First-principles data

r2SCAN run on trigonal CoAl3(10-10) surface (#164), 14.6 Å film finished: magnetic moment = 0.23 μ_B/atom